Simulation summary

According to PBEsol+DMFT, a (110)-oriented film of RuPt3 (~10 Å thick ({100} of the parent cubic lattice), outermost Pt replaced by Au) has a maximum dynamically screened moment of a d shell in the paramagnetic state of 0.992 μB, a highest instantaneous on-site magnetic moment of the d electrons of 1.832 μB and a quasiparticle mass enhancement 1/Z of 1.493.